1. Zn/Ge co-doped rocksalt AlN with 16.7% Zn and 16.7% Ge on the cation sites, stress-free, one quasi-random Al32Zn8Ge8N48 cell: r2SCAN+rVV10 (remark: not checked against measurements) lattice constant a 4.104 Å
2. adsorbate-free InSb(110), reaction SiH4(g) → SiH3* + H* (dissociative adsorption; SiH3 goes to the Sb atom and H to the In atom) at two bonded surface atoms (bare In and bare Sb), 1.80 nm² cell: r2SCAN+rVV10 zero-point correction to the activation barrier (from the adsorbed state) -0.05 eV, zero-point correction to the transition-state energy (relative to the separated reactants) -0.02 eV, zero-point correction to the adsorption energy before reaction 0.03 eV, zero-point correction to the reaction energy (from the separated reactants to the product) -0.01 eV
3. bare GaN(10-10), surface Ga atom (bonded to 3 N, and to O of the adsorbate; 0.1 Å above the adsorbate-free surface's top heavy atom) beside reacted RuO4 (split into O3Ru (on Ga and N) and O (on Ga)), coverage 1.01 per nm²: r2SCAN ΔSCF on r2SCAN+rVV10 geometries (remark: its lab check passed, but had no case like this; other products may be lower) initial-state part of the Ga 2p3/2 shift (relative to the substrate's own line) 0.76 eV
4. α-Al2O3(0001) slab with O exchanged for 2 F at a density of 7.3 per nm², starting from the clean surface, recoil ejection of AlF from the surface, kick along the outward normal to the group AlF as a whole, which has 1 Al-O and 2 Al-F bonds to the surface and whose Al lies 0.88 Å below the highest atom, 1.37 nm² cell at 0 K: DFT-r2SCAN (remark: not checked against measurements) frozen-atom removal energy (to take neutral AlF far away with every atom frozen) 12.00 eV
5. aluminum nitride AlN, scandium substituting for aluminum adjacent to calcium substituting for aluminum, charge 0, spin 1/2, about C1 symmetry, nucleus: Al with 4 N at 1.86 to 1.90 Å, 1.9 Å from the atom with the most spin: DD-PBE0 on HSE06 geometries quadrupole coupling eQVzz/h of ²⁷Al 6.41 MHz, net spin on the atom (in its Voronoi cell) -0.004 electrons
6. monoclinic ZrO2 (P21/c), iridium substituting for zirconium, charge -2, spin 1/2, about C1 symmetry, nucleus: Zr with 7 O at 2.05 to 2.22 Å, 3.58 Å from the atom with the most spin: DFT-HSE06 (remark: this charge is never the stable one) net spin on the atom (in its Voronoi cell) 0.002 electrons, net s spin on the atom (in its PAW sphere) 0.001 electrons, net d spin on the atom (in its PAW sphere) 0.001 electrons
7. α-cristobalite SiO2(101) with 4.9 single silanols per nm², Se atom (in C3H9ClSbSeSi; bonded to Si and Sb; accepting an H bond from O) of the adsorbed product of the step O-SbCl2* + Se(SiMe3)2 → O-SbCl(Se(SiMe3))* + SiMe3Cl (earlier: SbCl3 binds at O-H and loses Cl as HCl), coverage 0.61 per nm²: r2SCAN ΔSCF on r2SCAN+rVV10 geometries (remark: its lab check passed, but had no case like this; its calibration, in a metal, may not carry over; the product may have lower forms; less sure, as electrons probably drifted into a level that the hole pulls down) core-level Se 3d5/2 binding energy (from the vacuum level of the adsorbate-free surface, calibrated to one measured line) 59.90 eV
8. phosphosilicate glass with one P to eight Si (modelled as Si32P4O74), reaction P=O + H2 → P(H)-OH of one molecule with one P=O bond, at one 1.45 Å bond picked as typical, with the attacked P bonded to O at 1.45, O at 1.55, O at 1.58 and O at 1.58 Å, and the double bond's O to 1 P, at the transition state: r2SCAN+rVV10 (remark: the glass is a bond-switching model) Bader charge of the attacked P 3.66 e, Bader charge of the double bond's O -1.39 e, Bader charge of the molecule's attacking H -0.44 e, Bader charge of the transferred H 0.46 e
9. β-Si3N4, hydrogen interstitial adjacent to a vacant nitrogen site, on the N site with 3 Si neighbours at a mean 1.74 Å, net spin 1 μB at charge -1 and 0 μB at charge -2, in a metastable form at charge -2: DD-r2SCAN (remark: one charge is never the lowest (negative U)) mass-weighted displacement ΔQ between the charge states (-1/-2) 1.71 amu^½ Å, largest displacement of an atom between the charge states (-1/-2) 0.18 Å
10. Al2SbAs (P-4m2), P on Al's site, an ordered alloy: DFT-HSE06 zero phonon line (hole capture at charge 0) 0.71 eV, relaxation energy (hole capture at charge 0) 0.18 eV, mean phonon energy (hole capture at charge 0) 29 meV, lower bound on the Huang Rhys factor (hole capture at charge 0) 6.4, classical barrier to nonradiative capture (hole capture at charge 0) 0.37 eV, emission peak if radiative (hole capture at charge 0) 0.52 eV
11. Mo2C (Pbcn), ζ-Fe2N-type structure, axes a < c < b, in shear on (100) along [001], other stresses relaxed: DFT-r2SCAN strain energy (at 17.5% shear strain) 178.8 meV/atom, strain energy (at 19.2% shear strain) 207.0 meV/atom, strain energy (at 21% shear strain) 234.3 meV/atom
12. H interstitial defect near the Si3N4–GaN(1-100) interface, 3.4 Å into the amorphous Si3N4 from interface 2, bonded to 1 N at charge +1, bonded to 1 Si at charge -1: DFT-r2SCAN (remark: one site in one model; one charge is only metastable; the H stays a proton, with its electrons on the stack's own atoms; not converged with the cell's size; the same calculation in HSE06 missed its lab check) transition level above valence band of GaN (+1/0) 4.96 eV
13. amorphous indium gallium oxide with an atomic In:Ga ratio of 1:2, In atom (with a share of the trapped electrons; neighbours O at 2.18, 2.20, 2.35 and 2.49 Å; nearest metal In at 2.78 Å; 4.08 Å from the defect) at interstitial H (charge -1; as a hydroxyl; nearest metals Ga at 2.3 Å, Ga at 2.5 Å, Ga at 2.5 Å, Ga at 2.6 Å and In at 3.0 Å): HSE06 on r2SCAN geometries (remark: such values missed their lab check, which had only other elements; a learned potential made the glass; metals trap two of the electrons, and in HSE06 such forms are almost never as stable as charge +1; includes a lasting rearrangement of the glass) quadrupole coupling C_Q of ¹¹⁵In -368 MHz, field-gradient asymmetry η 0.37
14. Pt on Ti's site in amorphous TiSi, mean over sites: PBEsol on r2SCAN geometries (remark: not checked against measurements; a learned potential made the glass; some hops differ from the host atom's; sites were chosen for an easy hop of the host's atom) binding energy to a neighbouring Ti vacancy (positive if they attract) 0.11 eV, activation energy of the vacancy hop relative to Ti's own (barrier difference less binding) -0.32 eV
15. amorphous In-Ga-Zn-O (In:Ga:Zn = 2:3:1), Ga atom (bonded to 4 O; 3.69 Å from the defect) at an O vacancy holding one H (charge -1; as H on metal; the missing O was bonded to 1 In, 2 Ga and 1 Zn; nearest metals Zn at 1.6 Å, Ga at 2.0 Å, Ga at 2.1 Å, In at 2.5 Å and Ga at 2.9 Å): LAK on r2SCAN geometries (remark: such values missed their lab check; a learned potential made the glass; it may ionize in a larger cell; metals trap two of the electrons, and in HSE06 such forms are almost never as stable as charge +1) quadrupole coupling C_Q of ⁷¹Ga -17.2 MHz
16. CH3O on I/Mo(110) at an I precoverage of 5.3 atoms/nm², 1.12 nm² cell: r2SCAN+rVV10//rev-vdW-DF2 (remark: the same calculation in rev-vdW-DF2 missed its lab check on clean surfaces; the layer rearranges into a higher form than its reference, and a lower one may exist) formation energy (against CH4(g), H2O(g) and H2(g)) -0.10 eV, change in adsorption energy from the clean surface (positive if weaker) 0.46 eV